First-principles data

* lutetium chromium fluoride (LuCrF6) [Fm-3m]: r2SCAN+U convex hull distance ΔE_hull 35 meV/atom, theoretical density 4.32 g cm⁻³
* lanthanum iridium platinum carbide (La2IrPtC) [P4/mmm]: DFT-r2SCAN calculated band gap 0.00 eV
* barium manganese tin fluoride (BaMnSn2F8) [P-1]: r2SCAN+U+rVV10 electron mass 3° off the c-axis 0.57 m₀, electron effective mass m* along a direction tilted 2° from the reciprocal axis a* 1.5 m₀, electron effective mass at 3° from the b axis 2.2 m₀
* Tl(NH3)2F [C2/c]: r2SCAN+rVV10 energy separation between the two highest valence bands 0.46 eV